Relaxed structures from a DFT study of interstitial Be at the As core of the 90° Shockley partial in GaAs (F-43m)

They can include metastable forms and reference structures, such as a clean host or a free molecule. Learned potentials proposed many of the starting structures, and made any amorphous part.

The defect in the dipole's cell (As288BeGa288, charge -1, net moment 1 μB), relaxed in r2SCAN:
577
Lattice="19.6274 -19.6999 0.0151 21.968 19.6999 -0.0305 0 0 16.0337" pbc="T T T"
As 20.439 -16.829 0.021
Ga 22.724 -15.997 0.02
As 15.684 -13.539 0.021
As 22.622 -13.543 0.014
Ga 17.999 -12.715 0.021
Ga 24.901 -12.682 0.006
As 10.977 -10.277 0.024
As 17.964 -10.255 0.015
As 24.866 -10.245 0.004
Ga 13.307 -9.432 0.004
Ga 20.281 -9.439 0.012
As 20.304 -6.982 0.013
As 27.166 -7.015 -0.003
Ga 22.618 -6.159 0.01
Ga 29.466 -6.235 0.009
Ga 8.598 -6.13 0.02
Ga 15.692 -6.148 0.007
As 29.504 -3.814 -0.005
As 8.509 -3.668 0.023
As 15.814 -3.689 0.003
As 22.717 -3.703 0.013
As 36.226 -3.744 0.039
Ga 3.822 -2.873 0.019
Ga 18.172 -2.873 0.008
Ga 25.028 -2.871 0.008
As 18.5 -0.427 0.006
As 25.256 -0.417 0.024
As 38.252 -0.43 0.029
Ga 1.139 0.416 0.028
Ga 20.821 0.422 -0.006
Ga 27.576 0.391 -0.002
As 28.136 2.81 -0.012
As 35.458 2.815 0.016
As 21.132 2.869 0.001
As 14.355 3.006 -0.004
Ga 30.586 3.538 0.035
Ga 23.47 3.698 0.002
Ga 37.758 3.699 0.006
Ga 16.64 3.759 0.001
As 30.599 6.049 0.004
As 16.71 6.193 0.004
As 23.582 6.156 -0.001
Ga 32.936 6.923 0.004
Ga 19.005 6.999 -0.003
Ga 25.916 6.964 0.002
As 19.025 9.445 -0.001
As 25.95 9.428 -0.002
Ga 14.432 10.231 0.018
Ga 28.278 10.242 0.006
Ga 21.324 10.266 -0.007
As 14.405 12.667 0.048
As 21.287 12.719 -0.009
As 28.252 12.711 -0.005
Ga 16.682 13.515 0.007
Ga 23.59 13.539 -0.011
As 23.488 15.994 -0.016
Ga 18.859 16.812 0.002
Ga 31.797 -3.021 0.059
As 3.482 -0.419 0.079
Ga 7.91 0.411 0.067
Ga 35.916 0.356 0.161
Ga 13.882 0.625 0.266
Ga 11.631 0.621 1.318
As 12.232 -3.576 1.863
As 10.967 2.941 1.904
As 16.998 -16.824 2.03
Ga 19.291 -15.988 2.028
As 19.176 -13.534 2.021
As 26.05 -13.499 1.994
Ga 14.469 -12.757 2.025
Ga 21.476 -12.714 2.017
As 14.463 -10.272 2.016
As 21.436 -10.26 2.014
As 28.312 -10.246 1.99
Ga 30.624 -9.484 1.999
Ga 9.816 -9.409 2.03
Ga 16.794 -9.44 2.022
Ga 23.736 -9.432 2.012
As 30.611 -7.061 1.996
As 16.827 -6.971 2.027
As 23.755 -6.983 2.01
As 9.827 -6.913 2.019
Ga 19.161 -6.158 2.021
Ga 26.06 -6.174 2.001
Ga 12.172 -6.063 1.95
As 5.035 -3.678 2.031
As 19.275 -3.699 2.029
As 26.14 -3.724 1.999
Ga 21.608 -2.865 2.02
Ga 28.448 -2.936 1.992
Ga 14.668 -2.817 1.988
Ga 35.115 -2.813 2.03
As 28.671 -0.479 1.971
As 21.862 -0.412 2.034
As 34.575 -0.446 2.012
Ga 17.474 0.42 2.035
Ga 24.185 0.433 2.02
Ga 39.353 0.424 2.012
As 4.245 2.873 2.009
As 17.709 2.873 2.006
As 24.611 2.87 2.008
Ga 34.195 3.541 2.021
Ga 20.016 3.702 2.009
Ga 27.001 3.664 2.005
Ga 6.495 3.762 1.967
Ga 13.211 3.832 1.974
As 27.082 6.133 2.006
As 34.104 6.051 2.003
As 13.27 6.25 2.001
As 20.127 6.157 2.002
Ga 29.443 6.906 2.02
Ga 8.707 7.025 1.951
Ga 15.576 6.998 2.007
Ga 22.438 6.985 2.003
As 15.583 9.432 2.013
As 22.475 9.443 2
As 29.466 9.404 2.006
Ga 17.874 10.255 2.003
Ga 24.791 10.265 2
As 17.839 12.698 2.002
As 24.767 12.727 1.997
Ga 20.126 13.528 1.998
Ga 27.085 13.558 2.001
As 20.028 15.976 1.994
Ga 22.306 16.81 1.991
As 22.032 19.27 2.003
Ga 32.88 -6.198 2.062
As 32.865 -3.759 2.113
Ga 7.351 -2.803 2.068
As 15.18 -0.402 2.067
Ga 31.006 0.346 2.147
Ga 4.662 0.427 2.072
As 31.734 2.722 2.072
As 7.046 -0.345 2.208
As 11.744 -0.364 3.65
Ga 35.895 0.362 3.848
Ga 11.175 -2.76 3.92
Ga 9.86 3.816 3.934
As 9.85 6.245 3.948
As 20.451 -16.824 4.032
Ga 22.736 -15.99 4.029
As 15.69 -13.541 4.023
As 22.624 -13.54 4.022
Ga 18.005 -12.716 4.023
Ga 24.912 -12.714 4.013
As 10.979 -10.278 4.028
As 17.972 -10.257 4.02
As 24.868 -10.269 4.012
Ga 27.163 -9.466 3.999
Ga 13.299 -9.401 4.011
Ga 20.288 -9.438 4.018
As 20.319 -6.982 4.018
As 27.157 -7.036 4.004
As 13.316 -6.909 3.99
Ga 29.468 -6.316 3.999
Ga 22.633 -6.152 4.014
Ga 15.669 -6.117 4.029
Ga 8.673 -6.02 4.029
As 29.463 -3.909 3.981
As 22.743 -3.699 4.014
As 36.247 -3.742 4.001
As 15.758 -3.648 4.04
As 8.699 -3.508 4.035
Ga 3.802 -2.885 4.027
Ga 18.136 -2.854 4.031
Ga 25.06 -2.876 4.005
As 3.482 -0.427 4.033
As 25.302 -0.424 4.006
As 38.243 -0.425 3.995
Ga 1.165 0.423 4.022
Ga 27.62 0.373 3.954
As 28.141 2.805 4.022
As 35.463 2.82 4.012
As 14.282 2.881 3.963
As 21.136 2.875 4.015
As 7.578 3 3.996
Ga 16.579 3.693 4.004
Ga 23.474 3.709 4.009
Ga 37.763 3.7 3.995
As 16.682 6.145 4.006
As 30.603 6.054 4.046
As 23.591 6.169 4.007
Ga 32.941 6.923 4.007
Ga 12.141 7.035 4.004
Ga 18.983 6.97 4.005
Ga 25.926 6.985 4.003
As 19.014 9.42 4.002
As 12.133 9.459 4.005
As 25.97 9.454 4.002
Ga 14.437 10.237 4.012
Ga 21.314 10.252 4.004
Ga 28.305 10.283 4.001
As 14.416 12.669 4.021
As 21.282 12.705 4.001
As 28.31 12.771 3.998
Ga 16.692 13.517 4.003
Ga 23.583 13.528 4.001
As 23.476 15.982 3.997
Ga 18.876 16.818 3.995
Ga 31.683 -3.018 4.138
As 18.461 -0.406 4.094
Ga 14.042 0.412 4.056
Ga 20.799 0.428 4.06
Ga 30.585 3.549 4.078
Ga 8.071 0.614 4.282
As 31.195 -0.616 4.586
Ga 10.32 0.612 5.35
As 28.92 -0.608 5.768
As 34.895 -0.456 5.899
As 10.944 2.935 5.916
As 16.984 -16.825 6.035
Ga 19.285 -15.992 6.036
As 19.171 -13.536 6.031
As 26.05 -13.496 6.031
Ga 14.511 -12.71 6.023
Ga 21.475 -12.716 6.028
As 21.436 -10.26 6.024
As 14.484 -10.24 6.012
As 28.314 -10.246 6.004
Ga 30.616 -9.462 6.026
Ga 9.817 -9.409 6.029
Ga 16.813 -9.427 6.022
Ga 23.737 -9.433 6.015
As 16.847 -6.966 6.017
As 23.759 -6.984 6.018
As 30.611 -7.036 6.026
As 9.825 -6.914 6.032
Ga 32.91 -6.262 6.049
Ga 19.18 -6.152 6.021
Ga 26.068 -6.185 6.012
Ga 12.168 -6.064 6.013
As 5.014 -3.708 6.022
As 19.301 -3.696 6.019
As 26.141 -3.739 6.011
As 12.217 -3.573 6.01
Ga 28.452 -3.003 5.971
Ga 21.638 -2.863 6.021
Ga 35.108 -2.919 5.993
Ga 7.319 -2.827 6.022
As 21.946 -0.414 6.033
Ga 24.273 0.432 6.022
Ga 39.34 0.424 5.99
As 4.243 2.884 6.022
As 17.684 2.87 6.017
As 24.612 2.879 6.013
Ga 13.233 3.733 5.975
Ga 20.004 3.697 6.013
Ga 26.98 3.687 5.996
Ga 34.262 3.669 6.018
Ga 6.505 3.766 6.027
As 34.161 6.138 6.01
As 13.257 6.179 5.994
As 20.119 6.155 6.012
As 27.077 6.151 6.01
Ga 29.428 6.949 6.02
Ga 8.713 7.018 5.969
Ga 15.557 6.976 6.005
Ga 22.434 6.98 6.009
As 15.576 9.415 6.009
As 22.472 9.436 6.008
As 29.459 9.432 6.011
Ga 17.872 10.237 6.004
Ga 24.789 10.253 6.007
As 17.844 12.68 5.995
As 24.76 12.712 6.004
Ga 20.127 13.527 6.004
Ga 27.076 13.534 5.998
As 20.034 15.98 5.998
Ga 22.312 16.82 6.004
As 22.05 19.284 6.009
As 32.883 -3.834 6.081
Ga 14.623 -2.788 6.065
As 6.785 -0.409 6.106
Ga 4.502 0.427 6.061
Ga 17.287 0.428 6.085
As 31.931 2.795 6.093
As 14.898 -0.334 6.206
Ga 32.624 0.402 6.296
As 10.198 -0.393 7.663
Ga 10.819 -2.787 7.923
Ga 27.898 0.407 7.915
Ga 35.946 0.367 7.912
Ga 9.873 3.785 7.936
As 20.45 -16.824 8.042
Ga 22.734 -15.988 8.04
As 15.685 -13.536 8.034
As 22.632 -13.532 8.032
Ga 18.004 -12.711 8.036
Ga 24.911 -12.668 8.023
As 10.981 -10.263 8.038
As 17.971 -10.249 8.031
As 24.883 -10.226 8.021
Ga 13.312 -9.424 8.019
Ga 20.29 -9.431 8.029
Ga 27.186 -9.421 8.008
As 20.323 -6.972 8.029
As 27.206 -6.976 8.018
As 13.348 -6.948 7.997
Ga 29.515 -6.186 8.029
Ga 8.598 -6.128 8.038
Ga 15.694 -6.144 8.023
Ga 22.642 -6.146 8.024
As 36.249 -3.787 7.985
As 8.508 -3.667 8.043
As 15.815 -3.686 8.019
As 22.763 -3.687 8.024
As 29.57 -3.734 8.02
Ga 3.829 -2.875 8.041
Ga 18.172 -2.869 8.024
Ga 25.092 -2.858 8.015
As 18.497 -0.422 8.023
As 25.486 -0.416 7.952
As 38.261 -0.437 7.994
Ga 20.818 0.427 8.01
As 35.461 2.814 8.018
As 7.631 2.888 8.009
As 21.132 2.875 8.018
As 28.189 2.851 7.974
As 14.35 3.007 8.014
Ga 30.603 3.61 8.038
Ga 23.471 3.708 8.014
Ga 37.766 3.703 8.014
Ga 16.635 3.763 8.017
As 30.606 6.097 8.018
As 9.842 6.216 7.968
As 16.706 6.197 8.015
As 23.581 6.163 8.016
Ga 32.945 6.944 8.01
Ga 12.138 7 7.996
Ga 19.002 7.002 8.015
Ga 25.916 6.968 8.016
As 12.132 9.429 8.005
As 19.024 9.446 8.014
As 25.95 9.43 8.016
Ga 14.438 10.206 8.017
Ga 28.278 10.245 8.02
Ga 21.324 10.265 8.013
As 14.418 12.634 8.032
As 21.29 12.717 8.01
As 28.252 12.714 8.012
Ga 16.698 13.475 7.996
Ga 23.594 13.537 8.01
As 23.495 15.992 8.007
Ga 18.871 16.799 7.997
Ga 31.893 -3.016 8.147
As 3.503 -0.419 8.107
Ga 1.168 0.421 8.062
Ga 7.91 0.413 8.093
Ga 13.874 0.627 8.283
As 32.455 -0.625 8.575
Ga 11.624 0.62 9.347
As 34.712 -0.615 9.773
As 12.232 -3.575 9.88
As 10.965 2.941 9.923
As 16.999 -16.821 10.038
Ga 19.296 -15.985 10.044
As 19.177 -13.531 10.037
As 26.049 -13.497 10.013
Ga 14.474 -12.752 10.038
Ga 21.48 -12.709 10.034
As 14.466 -10.267 10.031
As 21.443 -10.254 10.03
As 28.307 -10.246 10.009
Ga 30.612 -9.481 10.022
Ga 9.818 -9.404 10.046
Ga 16.798 -9.437 10.037
Ga 23.745 -9.422 10.029
As 30.599 -7.056 10.032
As 16.833 -6.967 10.04
As 23.773 -6.971 10.027
As 9.828 -6.909 10.037
Ga 19.169 -6.153 10.032
Ga 26.08 -6.155 10.022
Ga 12.173 -6.061 9.967
As 19.29 -3.693 10.036
As 26.181 -3.701 10.022
Ga 35.124 -3.029 10.001
Ga 21.628 -2.858 10.02
Ga 28.499 -2.914 10.037
Ga 14.668 -2.816 10.003
As 28.796 -0.459 9.988
As 21.931 -0.408 10.003
Ga 17.47 0.425 10.047
Ga 24.289 0.425 9.954
Ga 39.322 0.427 9.999
As 4.247 2.873 10.03
As 17.707 2.879 10.022
As 24.632 2.87 10.005
Ga 34.166 3.559 10.01
Ga 20.015 3.708 10.024
Ga 27.018 3.657 10.014
Ga 6.495 3.764 9.988
Ga 13.209 3.831 9.993
As 27.09 6.13 10.013
As 34.108 6.065 10.01
As 13.27 6.247 10.019
As 20.124 6.163 10.021
Ga 29.443 6.927 10.038
Ga 8.705 7.025 9.969
Ga 15.577 6.994 10.023
Ga 22.437 6.987 10.022
As 15.584 9.425 10.026
As 22.473 9.444 10.02
As 29.465 9.418 10.023
Ga 17.874 10.25 10.021
Ga 24.791 10.263 10.02
As 17.837 12.694 10.017
As 24.767 12.725 10.019
Ga 20.124 13.524 10.013
Ga 27.085 13.556 10.022
As 20.023 15.975 10.005
Ga 22.301 16.812 10.006
As 22.008 19.271 10.012
Ga 32.908 -6.334 10.075
As 32.896 -3.929 10.137
As 5.036 -3.68 10.054
Ga 7.351 -2.803 10.09
As 15.178 -0.4 10.082
Ga 4.666 0.427 10.101
As 31.716 2.784 10.079
As 7.049 -0.346 10.234
Ga 31.082 0.4 10.288
As 11.751 -0.366 11.673
Ga 11.178 -2.761 11.939
As 38.148 -0.433 11.941
Ga 35.77 0.397 11.914
As 20.448 -16.825 12.049
Ga 22.735 -15.989 12.048
As 15.68 -13.551 12.038
As 22.624 -13.538 12.039
Ga 17.999 -12.723 12.039
Ga 24.913 -12.707 12.031
As 10.982 -10.273 12.044
As 17.968 -10.263 12.036
As 24.873 -10.26 12.03
Ga 13.303 -9.398 12.027
Ga 20.285 -9.441 12.033
Ga 27.169 -9.447 12.018
As 20.317 -6.984 12.03
As 27.172 -7.012 12.028
As 13.319 -6.906 12.006
Ga 22.63 -6.151 12.025
Ga 29.475 -6.238 12.034
Ga 15.672 -6.115 12.042
Ga 8.674 -6.02 12.049
As 36.241 -3.757 12.043
As 22.742 -3.697 12.02
Ga 3.794 -2.885 12.045
Ga 18.143 -2.851 12.037
Ga 25.059 -2.868 12.016
As 3.46 -0.427 12.049
As 25.305 -0.414 11.982
Ga 1.136 0.42 12.038
Ga 20.832 0.423 12.036
Ga 27.627 0.399 11.956
As 28.152 2.823 12.042
As 35.427 2.841 12.006
As 14.283 2.881 11.98
As 21.144 2.872 12.021
As 7.578 2.999 12.015
Ga 16.579 3.696 12.023
Ga 23.485 3.698 12.015
Ga 37.759 3.687 12.002
Ga 9.858 3.815 11.954
As 16.68 6.149 12.028
As 9.848 6.243 11.964
As 23.595 6.16 12.018
Ga 32.944 6.929 12.022
Ga 12.139 7.031 12.02
Ga 18.981 6.974 12.026
Ga 25.931 6.974 12.018
As 19.009 9.426 12.026
As 25.972 9.446 12.018
As 12.132 9.453 12.021
Ga 14.446 10.2 12.04
Ga 21.31 10.253 12.024
Ga 28.305 10.282 12.023
As 21.274 12.708 12.022
As 28.31 12.769 12.018
Ga 16.692 13.496 12.027
Ga 23.577 13.528 12.019
As 23.467 15.983 12.016
Ga 18.864 16.811 12.001
As 29.509 -3.812 12.051
As 15.764 -3.646 12.052
As 8.7 -3.509 12.055
Ga 31.801 -3.036 12.127
As 18.483 -0.405 12.089
Ga 14.047 0.411 12.074
Ga 30.59 3.591 12.096
As 30.6 6.083 12.066
As 14.429 12.62 12.06
As 31.758 -0.63 12.341
Ga 8.075 0.614 12.307
Ga 10.32 0.612 13.365
As 10.945 2.934 13.933
As 16.961 -16.831 14.049
Ga 19.27 -16.004 14.049
As 19.16 -13.547 14.048
As 26.048 -13.497 14.047
Ga 14.516 -12.708 14.044
Ga 21.464 -12.727 14.044
As 21.422 -10.273 14.041
As 14.485 -10.239 14.029
As 28.311 -10.249 14.02
Ga 30.612 -9.46 14.036
Ga 9.818 -9.413 14.05
Ga 16.813 -9.428 14.038
Ga 23.721 -9.448 14.031
As 16.844 -6.967 14.032
As 23.728 -7.004 14.034
As 30.604 -7.036 14.042
As 9.827 -6.917 14.05
Ga 19.176 -6.155 14.034
Ga 26.028 -6.209 14.03
Ga 12.17 -6.065 14.03
As 26.071 -3.776 14.035
As 5.011 -3.709 14.038
As 19.294 -3.699 14.029
As 12.222 -3.573 14.027
Ga 28.354 -2.998 14.038
Ga 21.629 -2.868 14.028
Ga 7.315 -2.825 14.038
As 28.42 -0.572 14.007
As 21.93 -0.42 14.031
Ga 24.248 0.432 14.014
Ga 39.242 0.412 14.001
As 4.24 2.881 14.038
As 17.689 2.868 14.031
As 24.609 2.874 14.028
Ga 13.234 3.731 13.993
Ga 20.01 3.69 14.025
Ga 26.979 3.678 14.031
Ga 6.501 3.765 14.043
As 20.122 6.15 14.027
As 27.077 6.144 14.03
As 13.259 6.177 14.01
As 34.166 6.151 14.028
Ga 8.71 7.017 13.984
Ga 15.558 6.975 14.034
Ga 22.438 6.973 14.023
As 15.576 9.414 14.049
As 22.472 9.431 14.023
As 29.459 9.428 14.034
Ga 17.867 10.247 14.031
Ga 24.788 10.248 14.022
As 17.831 12.695 14.036
As 24.758 12.709 14.018
Ga 20.116 13.537 14.024
Ga 27.073 13.533 14.016
As 20.012 15.992 14.02
Ga 22.294 16.823 14.018
As 21.985 19.283 14.009
Ga 32.912 -6.285 14.074
As 32.898 -3.868 14.107
Ga 35.113 -2.931 14.057
Ga 14.629 -2.787 14.079
As 35.074 -0.465 14.056
As 6.774 -0.409 14.119
Ga 4.492 0.422 14.074
Ga 17.306 0.425 14.092
As 31.94 2.804 14.084
Ga 34.258 3.689 14.053
Ga 29.426 6.945 14.052
Be 30.501 -0.527 14.158
As 14.914 -0.335 14.219
Ga 32.871 0.478 14.201
As 10.198 -0.392 15.673
Ga 10.819 -2.786 15.938
Ga 27.168 -9.448 16.024
As 13.346 -6.954 16.014
As 31.688 -0.613 16.017
As 7.632 2.887 16.023
Ga 9.873 3.786 15.95
As 9.843 6.218 15.983
Ga 12.14 7.001 16.009
As 12.135 9.43 16.014
